[r2SCAN+rVV10] AgAsSe₂ [R3̄m, rhombohedral]: ΔH_f = -0.10 eV/atom [experiment: AgAsSe2 (phase not stated): formation enthalpy = -54.4 kJ/mol, or -0.141 eV/atom (298 K, EMF)]
[r2SCAN+rVV10] Al₂SiTe [I4̄2d, tetragonal]: ΔH_f = -0.18 eV/atom
[r2SCAN0] monoclinic LiYO2 [P21/c]: ΔH_f = -3.20 eV/atom
[r2SCAN+rVV10] scandium hafnium nitride ScHf₂N₃ [P3̄m1, trigonal]: ΔH_f = -2.12 eV/atom
[r²SCAN] intermetallic Fe₉Co₂ [C2/m, monoclinic]: ΔH_f = -0.08 eV/atom
[HSE] HgAg₂SiSe₄ [I4̄2m, tetragonal]: ΔH_f = -0.36 eV/atom
[r²SCAN] calcium zirconium oxide Ca₂Zr₃O₈ [C2/m, monoclinic]: ΔH_f = -3.57 eV/atom
[r²SCAN] intermetallic Li₈CaZn₄ [I4/mmm, tetragonal]: ΔH_f = -0.13 eV/atom